DFT (r2SCAN) gives Zr2Mn3Al9 (space group Cmcm) a shear modulus of 63 GPa and an elastic modulus (E) of 158 GPa.
DFT (r2SCAN) gives Zr3Cu3Zn14 (space group Im-3) a shear modulus of 69 GPa and an elastic modulus (E) of 170 GPa.
DFT (PBEsol) gives BaPd2Pt6HgSi8 (space group P1) a shear modulus of 51 GPa and an elastic modulus (E) of 136 GPa.
DFT (r2SCAN) predicts that Y2Zr4C3N3 (space group P3m1) has a shear modulus of 157 GPa and an elastic modulus (E) of 378 GPa.
DFT (r2SCAN) predicts that V2RuAu (space group P4/nmm) has a shear modulus of 77 GPa and an elastic modulus (E) of 202 GPa.
r2SCAN+rVV10 gives RaB2O4 (space group R-3) a shear modulus of 14 GPa and an elastic modulus (E) of 39 GPa.
DFT (PBEsol) gives La3Mg3Ni2Ag (space group P-62m) a shear modulus of 22 GPa and an elastic modulus (E) of 60 GPa.
DFT (r2SCAN) predicts that B1 lead(II) telluride has a shear modulus of 26 GPa and an elastic modulus (E) of 65 GPa. Experiment gives it a shear modulus of 21.1 GPa (300 K, from measured sound speeds, ultrasonic pulse-echo) and a Young's modulus of 56.9 GPa.
DFT (r2SCAN) gives Ce3HfO8 (space group C2/c) a shear modulus of 67 GPa and an elastic modulus (E) of 176 GPa.
DFT (r2SCAN) predicts that SrIrTlH6 (space group F-43m) has a shear modulus of 8 GPa and an elastic modulus (E) of 22 GPa.
DFT (r2SCAN) predicts that BeSc2SiO6 (space group P2_1/c) has a shear modulus of 111 GPa and an elastic modulus (E) of 287 GPa.
DFT (r2SCAN) predicts that Ca4Ta2O9 (space group P2_1/c) has a shear modulus of 77 GPa and an elastic modulus (E) of 195 GPa.